Computed values

monoclinic Al₄Ga₂N₃P₃ (space group Cm), (100) plane strained biaxially by +2%; PET-OMAD-S (machine-learned potential); energy relative to the unstrained cell 7.992 meV/atom; mean in-plane stress, positive in tension 4.261 GPa
monoclinic SnCu₂Pd₂ (space group C2/m), (001) plane strained biaxially by +3%; PET-OMat-S (machine-learned potential); energy relative to the unstrained cell 10.14 meV/atom; mean in-plane stress, positive in tension 3.435 GPa